Calculated properties

crystal; functional; result
tetragonal yttrium disilicide (001)/rhombohedral NaErS2(10-14) stack; r2SCAN+rVV10; "smallest cross-interface atomic separation 2.73 Å; potential step due to the interface dipole 1.02 eV"
cubic YbHg(100)/cubic aluminum phosphide (100) stack; r2SCAN+rVV10; "smallest cross-interface atomic separation 2.68 Å; potential step due to the interface dipole -2.44 eV"
P42/mnm TaO2(100) on Pnma Ca2SiO4(010); r2SCAN+rVV10; "smallest cross-interface atomic separation 2.05 Å; potential step due to the interface dipole 2.68 eV"
orthorhombic hafnium monosilicide (001)/rhombohedral Ge4As2Te7(0001) stack; r2SCAN+rVV10; "smallest cross-interface atomic separation 2.76 Å; potential step due to the interface dipole -0.57 eV"
P42/mnm MoO2(100) on P-3m1 HfS2(0001); r2SCAN+rVV10; "smallest cross-interface atomic separation 2.99 Å; potential step due to the interface dipole 0.54 eV"
I4/m Ti5Se4(100) on Pna21 MgSiN2(010); r2SCAN+rVV10; "smallest cross-interface atomic separation 1.94 Å; potential step due to the interface dipole -0.14 eV"
orthorhombic chrome carbide (001)/cubic lanthanum phosphide (100) stack; r2SCAN+rVV10; "smallest cross-interface atomic separation 2.27 Å; potential step due to the interface dipole 1.42 eV"
monoclinic Co2Al9(101)/hexagonal lithium peroxide (0001) stack; r2SCAN+rVV10; "smallest cross-interface atomic separation 1.76 Å; potential step due to the interface dipole 2.98 eV"
hexagonal tantalum disulfide (0001)/orthorhombic gadolinium scandate (001) stack; r2SCAN+rVV10; "smallest cross-interface atomic separation 1.59 Å; potential step due to the interface dipole 1.07 eV"
Pm-3m LaAlO3(110) on P3221 SiO2(10-10); r2SCAN+rVV10; smallest cross-interface atomic separation 1.59 Å
P21/m MoTe2(001) on R-3 ZnSnF6(01-12); r2SCAN+rVV10; "smallest cross-interface atomic separation 2.90 Å; potential step due to the interface dipole -1.17 eV"
tetragonal Pt3Ge(101)/cubic barium stannate (100) stack; r2SCAN+rVV10; "smallest cross-interface atomic separation 1.87 Å; potential step due to the interface dipole 0.82 eV"
hexagonal LaCu2(10-10)/tetragonal AlInAs2(100) [zincblende (110)] stack; r2SCAN+rVV10; "smallest cross-interface atomic separation 2.39 Å; potential step due to the interface dipole -0.58 eV"
CaF2-type nickel disilicide (110)/monoclinic InGa3N4(010) [wurtzite (11-20)] stack; r2SCAN+rVV10; "smallest cross-interface atomic separation 1.81 Å; potential step due to the interface dipole 0.82 eV"
cubic Laves phase YRh2(110)/orthorhombic Ba2ZnBi2(011) stack; r2SCAN+rVV10; "smallest cross-interface atomic separation 2.50 Å; potential step due to the interface dipole 0.74 eV"
orthorhombic Fe3Al2Si4(001)/rhombohedral thallium(I) oxide (0001) stack; r2SCAN+rVV10; "smallest cross-interface atomic separation 2.55 Å; potential step due to the interface dipole 0.05 eV"